Calculated properties

Q: What does harmonic transition-state theory on rev-vdW-DF2 give for the dissociation of adsorbed Al(CH3CH(CH2)CH3)3F into adsorbed Al(CH3CH(CH2)CH3)3 and F on Al-terminated Al3Ti(110) (remark: this method missed its lab check on barriers; only an estimate, as no saddle converged)?
A: The log10 k_fwd (s⁻¹) at 200 °C is 4.9, the log10 k_fwd (s⁻¹) at 300 °C is 6.4, the log10 k_fwd (s⁻¹) at 400 °C is 7.5 and the log10 of the reverse rate constant in s⁻¹ at 300 °C, per site at unit coverages is 11.3.

Task: estimate the harmonic transition-state theory on rev-vdW-DF2 result for the reaction cyclo[CH2CH2CHCHCH]* → CpH* + H* on Ni/Si-terminated NiSi(010) (axes b < a < c) (remark: this method missed its lab check on barriers).
Answer: log10 k_fwd (s⁻¹) at 200 °C 10.5, log10 k_fwd (s⁻¹) at 300 °C 11.0, log10 k_fwd (s⁻¹) at 400 °C 11.3 and log10 of the reverse rate constant in s⁻¹ at 300 °C, per site at unit coverages 6.6

Task: estimate the harmonic transition-state theory on optB88-vdW//rev-vdW-DF2 result for I loss from cyclic C(CH2CH3)(SiI2)CHCHCHCH* to cyclic C(CH2CH3)(SiI)CHCHCHCH* and adsorbed I on Si-terminated CoSi2(111) (remark: the same calculation in rev-vdW-DF2 missed its lab check on barriers; the saddle has no imaginary mode on a rigid slab).
Answer: log10 k_fwd (s⁻¹) at 200 °C 12.2, log10 k_fwd (s⁻¹) at 300 °C 12.2, log10 k_fwd (s⁻¹) at 400 °C 12.3 and log10 of the reverse rate constant in s⁻¹ at 300 °C, per site at unit coverages 7.7

Q: What does harmonic transition-state theory on optB88-vdW//rev-vdW-DF2 give for the reaction NbBr* + H* → Nb* + HBr* on Si-terminated NbSi2(10-12) (remark: the same calculation in rev-vdW-DF2 missed its lab check on barriers; only an estimate, as no saddle converged)?
A: The log₁₀(k1/s⁻¹), forward step, per site with θ = 1 for each adsorbed reactant, T = 200 °C is -12.8, the log₁₀(k1/s⁻¹), forward step, per site with θ = 1 for each adsorbed reactant, T = 300 °C is -8.2 and the log₁₀(k1/s⁻¹), forward step, per site with θ = 1 for each adsorbed reactant, T = 400 °C is -4.9.

Task: estimate the harmonic transition-state theory on RPBE//rev-vdW-DF2 result for CH3NH* → CH3* + NH* on the Sc/Si-terminated ScSi(010) surface (lattice parameters c < a < b).
Answer: log10 k_fwd (s⁻¹) at 200 °C -5.9, log10 k_fwd (s⁻¹) at 300 °C -2.5 and log10 k_fwd (s⁻¹) at 400 °C -0.1

Q: What does harmonic transition-state theory on rev-vdW-DF2 give for the reaction WH2(Cp)* → WH2* + (Cp)* on W(110) (remark: this method missed its lab check on barriers; DFT didn't follow the whole path)?
A: The log10 k_fwd (s⁻¹) at 200 °C is -2.2, the log10 k_fwd (s⁻¹) at 300 °C is 0.2, the log10 k_fwd (s⁻¹) at 400 °C is 1.8 and the log10 of the reverse rate constant in s⁻¹ at 300 °C, per site at unit coverages is 0.4.

Q: What does harmonic transition-state theory on RPBE//rev-vdW-DF2 give for the reaction Ta(N(CH3)2)(NH3)* → Ta(N(CH3)2)(NH2)* + H* on N-terminated ε-TaN(10-11)?
A: The log10 k_fwd (s⁻¹) at 200 °C is 3.3, the log10 k_fwd (s⁻¹) at 300 °C is 4.9, the log10 k_fwd (s⁻¹) at 400 °C is 6.0 and the log10 of the reverse rate constant in s⁻¹ at 300 °C, per site at unit coverages is -4.2.

Task: estimate the harmonic transition-state theory on RPBE//rev-vdW-DF2 result for the reaction MoOF* → MoO* + F* on Mo(111).
Answer: log10 k_fwd (s⁻¹) at 200 °C 11.4, log10 k_fwd (s⁻¹) at 300 °C 11.7, log10 k_fwd (s⁻¹) at 400 °C 11.9 and log10 of the reverse rate constant in s⁻¹ at 300 °C, per site at unit coverages 10.8

Q: What does harmonic transition-state theory on RPBE//rev-vdW-DF2 give for the reaction CHCHCH* → C2H2* + CH* on Al/Ir-terminated IrAl(110) (remark: a much lower path may exist)?
A: The log10 k_fwd (s⁻¹) at 200 °C is -2.6, the log10 k_fwd (s⁻¹) at 300 °C is 0.1, the log10 k_fwd (s⁻¹) at 400 °C is 2.0 and the log10 of the reverse rate constant in s⁻¹ at 300 °C, per site at unit coverages is 2.2.

Q: What does harmonic transition-state theory on RPBE//rev-vdW-DF2 give for the reaction (CH3)2NNH2* → N(CH3)2* + NH2* on Ru(0001) precovered with 1.9 (EtCp) per nm² (A = 1.59 nm²) (remark: may be too fast, as any rise to the separated fragments isn't counted; the reactant is unbound in this method, so this means little)?
A: The log10 k_fwd (s⁻¹) at 200 °C is 8.9, the log10 k_fwd (s⁻¹) at 300 °C is 9.7 and the log10 k_fwd (s⁻¹) at 400 °C is 10.2.

Q: What does harmonic transition-state theory on RPBE//rev-vdW-DF2 give for the reaction Al(CH3CH(CH2)CH3)2(dmap)* → Al(CH3CH(CH2)CH3)(dmap)* + CH3CH(CH2)CH3* on Al/Ni-terminated NiAl(110) (dmap: 1-dimethylamino-2-propoxide) (remark: the reactant is unbound in this method, so this means little)?
A: The log10 k_fwd (s⁻¹) at 200 °C is 6.4, the log10 k_fwd (s⁻¹) at 300 °C is 7.4 and the log10 k_fwd (s⁻¹) at 400 °C is 8.2.

Task: estimate the harmonic transition-state theory on optB88-vdW//rev-vdW-DF2 result for dissociation of adsorbed CH4 into CH3* and H* on Si-terminated t-MoSi2(112) (tetragonal) (remark: the same calculation in rev-vdW-DF2 missed its lab check on barriers).
Answer: log10 k_fwd (s⁻¹) at 200 °C -4.7, log10 k_fwd (s⁻¹) at 300 °C -2.2, log10 k_fwd (s⁻¹) at 400 °C -0.3, log10 of the reverse rate constant in s⁻¹ at 300 °C, per site at unit coverages -6.6 and reactive sticking coefficient at 300 °C (log10) -13.1

Q: What does harmonic transition-state theory on rev-vdW-DF2 give for the SiH3I* → SiH3* + I* step on the Ni-terminated δ-Ni2Si(100) slab (axes b < a < c) (remark: this method missed its lab check on barriers; it probably has a faster way to split)?
A: The log10 k_fwd (s⁻¹) at 200 °C is 9.5, the log10 k_fwd (s⁻¹) at 300 °C is 10.1, the log10 k_fwd (s⁻¹) at 400 °C is 10.5, the log10 of the reverse rate constant in s⁻¹ at 300 °C, per site at unit coverages is 2.8 and the reactive sticking coefficient at 300 °C (log10) is 0.0.

Q: What does harmonic transition-state theory on rev-vdW-DF2 give for the reaction CHCHCH* → C2H2* + CH* on Si-terminated TaSi2(10-12) (remark: this method missed its lab check on barriers; the surface itself rearranges)?
A: The log10 k_fwd (s⁻¹) at 200 °C is 4.3, the log10 k_fwd (s⁻¹) at 300 °C is 5.8, the log10 k_fwd (s⁻¹) at 400 °C is 6.9 and the log10 of the reverse rate constant in s⁻¹ at 300 °C, per site at unit coverages is 7.3.

Q: What does harmonic transition-state theory on r²SCAN+rVV10//rev-vdW-DF2 give for the reaction Ir(acac)(CO)* → Ir(acac)* + CO* on Ir(111) (acac: acetylacetonate) (remark: the same calculation in rev-vdW-DF2 missed its lab check on barriers)?
A: The log10 k_fwd (s⁻¹) at 200 °C is 9.8, the log10 k_fwd (s⁻¹) at 300 °C is 10.1, the log10 k_fwd (s⁻¹) at 400 °C is 10.4 and the log10 of the reverse rate constant in s⁻¹ at 300 °C, per site at unit coverages is 9.3.

Task: estimate the harmonic transition-state theory on rev-vdW-DF2 result for the reaction AlH2(iPr-amd)* → AlH2* + iPr-amd* on Cu(111) (iPr-amd: N,N'-diisopropylacetamidinate) (remark: this method missed its lab check on barriers; only an estimate, as no saddle converged).
Answer: log10 k_fwd (s⁻¹) at 200 °C -9.2, log10 k_fwd (s⁻¹) at 300 °C -5.7, log10 k_fwd (s⁻¹) at 400 °C -3.3, log10 of the reverse rate constant in s⁻¹ at 300 °C, per site at unit coverages 6.3 and reactive sticking coefficient at 300 °C (log10) -8.6

Q: What does harmonic transition-state theory on RPBE//rev-vdW-DF2 give for the dissociation of adsorbed SiI into adsorbed I and Si on the Co/Si-terminated CoSi(100) surface?
A: The log10 k_fwd (s⁻¹) at 200 °C is 10.6, the log10 k_fwd (s⁻¹) at 300 °C is 10.9, the log10 k_fwd (s⁻¹) at 400 °C is 11.1 and the log10 of the reverse rate constant in s⁻¹ at 300 °C, per site at unit coverages is 11.6.

Task: estimate the harmonic transition-state theory on rev-vdW-DF2 result for the reaction Sc(CH3CH(CH2)CH3)I2* → Sc(CH3C(CH2)CH3)I2* + H* on Al/Sc-terminated Al3Sc(111) (remark: this method missed its lab check on barriers; the barrier may be too low, as DFT didn't follow the whole path).
Answer: log10 k_fwd (s⁻¹) at 200 °C 7.7, log10 k_fwd (s⁻¹) at 300 °C 8.6, log10 k_fwd (s⁻¹) at 400 °C 9.3 and log10 of the reverse rate constant in s⁻¹ at 300 °C, per site at unit coverages 7.1

Task: estimate the harmonic transition-state theory on optB88-vdW//rev-vdW-DF2 result for scission of CoI* into Co* and I* on a CoAl(110) surface exposing both Al and Co (remark: the same calculation in rev-vdW-DF2 missed its lab check on barriers; the program warned about an electronic state; no saddle, as the path falls straight to the products).
Answer: log10 k_fwd (s⁻¹) at 200 °C 10.9, log10 k_fwd (s⁻¹) at 300 °C 11.1, log10 k_fwd (s⁻¹) at 400 °C 11.3 and log10 of the reverse rate constant in s⁻¹ at 300 °C, per site at unit coverages 9.1

Task: estimate the harmonic transition-state theory on RPBE//rev-vdW-DF2 result for the reaction SiH2CH3* → CH3* + SiH2* on Si-terminated PtSi(011) (axes b < a < c).
Answer: log10 k_fwd (s⁻¹) at 200 °C -2.2, log10 k_fwd (s⁻¹) at 300 °C 0.3, log10 k_fwd (s⁻¹) at 400 °C 2.1 and log10 of the reverse rate constant in s⁻¹ at 300 °C, per site at unit coverages -0.6

Q: What does harmonic transition-state theory on optB88-vdW//rev-vdW-DF2 give for the reaction cyclo[CH2CHCHCHCHCH]* → C6H6* + H* on Rh(111) precovered with 7.9 CO per nm² (A = 1.01 nm²) (remark: the same calculation in rev-vdW-DF2 missed its lab check on clean surfaces' barriers)?
A: The log10 k_fwd (s⁻¹) at 200 °C is 9.7, the log10 k_fwd (s⁻¹) at 300 °C is 10.3, the log10 k_fwd (s⁻¹) at 400 °C is 10.7 and the log10 of the reverse rate constant in s⁻¹ at 300 °C, per site at unit coverages is 4.4.

Q: What does harmonic transition-state theory on r²SCAN+rVV10//rev-vdW-DF2 give for the reaction CH2C(O)CHC(CH2)O* + O* → CH2C(O)CHC(CH)O* + OH* on the Co(0001) surface (remark: the same calculation in rev-vdW-DF2 missed its lab check on barriers; its magnetic state may differ from rev-vdW-DF2's)?
A: The log₁₀(k1/s⁻¹), forward step, per site with θ = 1 for each adsorbed reactant, T = 200 °C is -2.8, the log₁₀(k1/s⁻¹), forward step, per site with θ = 1 for each adsorbed reactant, T = 300 °C is 0.1, the log₁₀(k1/s⁻¹), forward step, per site with θ = 1 for each adsorbed reactant, T = 400 °C is 2.0 and the log10 of the reverse rate constant in s⁻¹ at 300 °C, per site at unit coverages is 1.9.

Task: estimate the harmonic transition-state theory on optB88-vdW//rev-vdW-DF2 result for the reaction Al(C2H5)F* → Al(C2H5)* + F* on Al-terminated RuAl(100) (remark: the same calculation in rev-vdW-DF2 missed its lab check on barriers).
Answer: log10 k_fwd (s⁻¹) at 200 °C 4.5, log10 k_fwd (s⁻¹) at 300 °C 6.0, log10 k_fwd (s⁻¹) at 400 °C 7.0 and log10 of the reverse rate constant in s⁻¹ at 300 °C, per site at unit coverages 10.8

Task: estimate the harmonic transition-state theory on r²SCAN+rVV10//rev-vdW-DF2 result for CH2CH(ads) → C2H2(ads) + H(ads) on TiN(100) with mixed N/Ti termination (remark: the same calculation in rev-vdW-DF2 missed its lab check on barriers).
Answer: log10 k_fwd (s⁻¹) at 200 °C -4.3, log10 k_fwd (s⁻¹) at 300 °C -1.6, log10 k_fwd (s⁻¹) at 400 °C 0.4 and log10 of the reverse rate constant in s⁻¹ at 300 °C, per site at unit coverages 10.5

Q: What does harmonic transition-state theory on RPBE//rev-vdW-DF2 give for the reaction CHCHO* → HCO* + CH* on Pt(111)?
A: The log10 k_fwd (s⁻¹) at 200 °C is 3.9, the log10 k_fwd (s⁻¹) at 300 °C is 5.5, the log10 k_fwd (s⁻¹) at 400 °C is 6.6 and the log10 of the reverse rate constant in s⁻¹ at 300 °C, per site at unit coverages is -2.7.

Task: estimate the harmonic transition-state theory on rev-vdW-DF2 result for the bond scission of adsorbed Ta(CH3)2 that gives Ta(CH3)* and CH3* on the Al-terminated (110) surface of Al3Ta (remark: this method missed its lab check on barriers; the saddle has no imaginary mode on a rigid slab).
Answer: log10 k_fwd (s⁻¹) at 200 °C 3.7, log10 k_fwd (s⁻¹) at 300 °C 5.3, log10 k_fwd (s⁻¹) at 400 °C 6.3 and log10 of the reverse rate constant in s⁻¹ at 300 °C, per site at unit coverages 9.3

Task: estimate the harmonic transition-state theory on optB88-vdW//rev-vdW-DF2 result for the reaction SiF2CH3* → SiFCH3* + F* on Si-terminated C49-TiSi2(021) (axes a < c < b) (remark: the same calculation in rev-vdW-DF2 missed its lab check on barriers).
Answer: log10 k_fwd (s⁻¹) at 200 °C 3.8, log10 k_fwd (s⁻¹) at 300 °C 5.4, log10 k_fwd (s⁻¹) at 400 °C 6.4 and log10 of the reverse rate constant in s⁻¹ at 300 °C, per site at unit coverages 7.4

Task: estimate the harmonic transition-state theory on r²SCAN+rVV10//rev-vdW-DF2 result for the reaction Al(iPr-amd)(CH3)* → Al(iPr-amd)* + CH3* on Al-terminated θ-CuAl2(001) (iPr-amd: N,N'-diisopropylacetamidinate) (remark: the same calculation in rev-vdW-DF2 missed its lab check on barriers).
Answer: log10 k_fwd (s⁻¹) at 200 °C 5.0, log10 k_fwd (s⁻¹) at 300 °C 6.7, log10 k_fwd (s⁻¹) at 400 °C 7.8 and log10 of the reverse rate constant in s⁻¹ at 300 °C, per site at unit coverages 9.0

Q: What does harmonic transition-state theory on rev-vdW-DF2 give for the reaction MoH2* + H* → MoH* + H2* on Si-terminated Mo3Si(110) (remark: this method missed its lab check on barriers)?
A: The log₁₀(k1/s⁻¹), forward step, per site with θ = 1 for each adsorbed reactant, T = 200 °C is 11.6, the log₁₀(k1/s⁻¹), forward step, per site with θ = 1 for each adsorbed reactant, T = 300 °C is 11.9, the log₁₀(k1/s⁻¹), forward step, per site with θ = 1 for each adsorbed reactant, T = 400 °C is 12.2 and the log10 of the reverse rate constant in s⁻¹ at 300 °C, per site at unit coverages is 11.7.

Q: What does harmonic transition-state theory on optB88-vdW//rev-vdW-DF2 give for decomposition of adsorbed CCHCHCC to adsorbed CHCHCC and adsorbed atomic carbon on Al/Rh-terminated RhAl(110) (remark: the same calculation in rev-vdW-DF2 missed its lab check on barriers; the barrier may be too low, as DFT didn't follow the whole path)?
A: The log10 k_fwd (s⁻¹) at 200 °C is -8.1, the log10 k_fwd (s⁻¹) at 300 °C is -4.3, the log10 k_fwd (s⁻¹) at 400 °C is -1.7 and the log10 of the reverse rate constant in s⁻¹ at 300 °C, per site at unit coverages is 6.6.

Task: estimate the harmonic transition-state theory on optB88-vdW//rev-vdW-DF2 result for the reaction CH3CHCH* → CH3CCH* + H* on Ru/Si-terminated CsCl-type RuSi(110) (remark: the same calculation in rev-vdW-DF2 missed its lab check on barriers).
Answer: log10 k_fwd (s⁻¹) at 200 °C 5.1, log10 k_fwd (s⁻¹) at 300 °C 6.6, log10 k_fwd (s⁻¹) at 400 °C 7.6 and log10 of the reverse rate constant in s⁻¹ at 300 °C, per site at unit coverages 9.2

Q: What does harmonic transition-state theory on r²SCAN+rVV10//rev-vdW-DF2 give for SiHCl* dissociation to SiCl* + H* on Si-terminated RhSi(011), a MnP-type structure indexed with b < a < c (remark: the same calculation in rev-vdW-DF2 missed its lab check on barriers)?
A: The log10 k_fwd (s⁻¹) at 200 °C is 8.0, the log10 k_fwd (s⁻¹) at 300 °C is 8.9, the log10 k_fwd (s⁻¹) at 400 °C is 9.5 and the log10 of the reverse rate constant in s⁻¹ at 300 °C, per site at unit coverages is 9.4.